Calculations on Ba6Hf3ZrO14 (Amm2) with GGA-PBEsol yield an energy of formation of -3.37 eV per atom.
With DFT-LDA, we obtain for MnReIr8 (P4/m) (remark: doubtful: it includes the strain energy of another functional's geometry) an energy of formation of -0.04 eV per atom.
With MACE-MPA-0 (machine-learned potential), we obtain for La3TiAlS7 (P63, No. 173) an energy of formation of -1.86 eV per atom.
Calculations on Zr2Ta2WC5 (C2/m) with GGA-PBEsol yield an energy of formation of -0.64 eV per atom.
With PET-OMat-S (machine-learned potential), we obtain for Mo2NiPd11Zn2 (I4/mmm, No. 139) an energy of formation of -0.23 eV per atom.
With PET-OMat-S (machine-learned potential), we obtain for ordered Ti5Al0.5Ga0.5 (C2/m, No. 12) an energy of formation of -0.18 eV per atom.
Calculations on Hf4NbN5 (I4/m) with GAM (remark: doubtful: it includes the strain energy of another functional's geometry) yield an energy of formation of -0.90 eV per atom.
Calculations on a 2D form of tin selenide (P21/m, No. 11) (1 layer) with HSE (remark: doubtful: it includes the strain energy of another functional's geometry) yield an energy of formation of -0.37 eV per atom.